## monoclinic ZrO2, yttrium at the zirconium position adjacent to niobium at the zirconium position (YZr–NbZr), most stable geometry for each charge state
DD-r2SCAN results
remark: the supercell may bias an open shell's anisotropy; not checked against measurements
sensitivity of the defect formation energy to biaxial tensile strain in the (001) plane, charge state +1, electron chemical potential at the VBM: -36 meV/%
linear coefficient of E_f(ε) for uniaxial stress in the [100] direction, ε > 0 in tension, charge state +1, ε_F at the VBM: 4 meV/%

## the reaction Mo(PF3)6* → Mo(PF3)5* + PF3* on Mo(110) precovered with 6.8 O per nm², 1.75 nm² cell
RPBE//rev-vdW-DF2 results
apparent activation barrier, referenced to the gas-phase reactant: 1.92 eV

## amorphous InGaZnO_x (In/Ga/Zn molar ratio 2/1/3), O atom (bonded to 2 In, 1 Ga and 1 Zn; 3.60 Å from the defect) at an O vacancy holding two H (charge 0; as two H on metals; the missing O was bonded to 4 In; nearest metals In at 2.2 Å, In at 2.3 Å, In at 2.4 Å, In at 2.8 Å and Zn at 3.0 Å)
DFT-r2SCAN results
remark: not checked against measurements; a learned potential made the glass; with the core hole its sign may differ
initial-state chemical shift of the O 1s binding energy from its mean in the defect-free film: -0.13 eV
defect-induced initial-state shift in the O 1s binding energy of the same atom: 0.04 eV

## GaP, phosphorus vacancy defect adjacent to silicon at the gallium position (VP–SiGa), charge -1, spin 1/2, about C1 symmetry, nucleus: Ga with 3 P at 2.39 to 2.41 Å, with the most spin
DFT-HSE06 results
remark: a lower, rearranged state exists; the isotropic part lacks core polarization
⁶⁹Ga isotropic hyperfine coupling: 2343 MHz
Ga-69 dipolar hyperfine constant A_dip (A∥ = A_iso + 2A_dip): 72.0 MHz

## the gas-phase ligand exchange Hf(N(CH3)2)3Cp + Zn(C2H5)2 → Hf(N(CH3)2)2(C2H5)Cp + Zn(N(CH3)2)(C2H5)
ωB97X-D3(BJ) results
length of the first reactant's hafnium–nitrogen bond undergoing reaction: 2.05 Å
Mayer's bond order for the reacting hafnium-nitrogen bond in the first-listed reactant: 1.04
Hirshfeld atomic charge on hafnium in reactant 1: 0.63 e
internuclear distance of the reacting Zn–C bond in the second reactant: 1.96 Å
Mayer bond index for the Zn-C bond that reacts in the second reactant: 0.97
Hirshfeld charge at the Zn center of the second reactant: 0.48 e

## clean (10-10) surface of AlN, Cl atom (in Cl3Si; bonded to Si; Cl-Si 2.07 Å; one of 2 alike) of the adsorbed product of the step Si2Cl6 → SiCl3* + SiCl3* (SiCl3 = trichlorosilyl), 1.08 nm⁻² coverage
r2SCAN on r2SCAN+rVV10 geometries results
remark: the product may have lower forms
Bader charge on Cl in the ground state: -0.74 e
QTAIM charge of Cl in the presence of the core hole, including the hole's charge: 0.01 e
number of electrons gained by the adsorbate on core-hole formation from Bader analysis, which overestimates the charge transfer: 0.21

## amorphous Ta2O5, reaction Ta-O + CH3OH → Ta-OCH3 + H-O of one molecule with one Ta-O bond, lowest found in a search over such bonds
PBE0-D3(BJ) on r2SCAN+rVV10 geometries results
remark: barely checked against measurements; a learned potential made the glass; probably about 0.2 eV too low, to judge by coupled cluster on molecules; the search is unsure in glasses with a metal; the attacked bond doesn't fully break
E_TS (vs. free gas + empty glass): 0.16 eV

## baddeleyite-type (P21/c) Hf0.5Zr0.5O2 with Ca substituting 3.12% of the cations, dopant-compensating vacancies on 1.56% of the O sites and additional uncompensated vacancies on 1.56% of the O sites, zero pressure, one Zr16Hf15CaO62 SQS
r2SCAN+rVV10 results
remark: not checked against measurements
Hill average of the bulk modulus, K_H: 176 GPa
shear modulus (Voigt–Reuss–Hill average): 91 GPa